amorphous In-Ga-Zn oxide (In:Ga:Zn = 2:1:3), O atom (bonded to 2 In and 2 Zn; 3.81 Å from the defect) at interstitial H (charge +1; as a hydroxyl; nearest metals Zn at 2.3 Å, Zn at 2.3 Å, Zn at 2.7 Å, Zn at 2.7 Å and Ga at 2.8 Å) by r²SCAN (remark: not checked against measurements; a learned potential made the glass; without the cell's charged background, about 0.2 eV higher per unit of positive charge; with the core hole its sign may differ) => initial-state chemical shift of the O 1s binding energy from its mean in the defect-free film 0.54 eV, O 1s binding energy shift in the initial-state approximation, relative to the same atom without the defect 0.32 eV
a-InZnO (In:Zn = 1:5), O atom (bonded to 4 Zn; 3.58 Å from the defect) at an O vacancy (charge 0; the missing O was bonded to 1 In and 3 Zn; nearest metals Zn at 1.6 Å, Zn at 1.7 Å, In at 2.2 Å, Zn at 2.6 Å and Zn at 3.1 Å) by r²SCAN (remark: not checked against measurements; a learned potential made the glass; with the core hole its sign may differ) => initial-state chemical shift of the O 1s binding energy from its mean in the defect-free film 0.16 eV, O 1s binding energy shift in the initial-state approximation, relative to the same atom without the defect 0.15 eV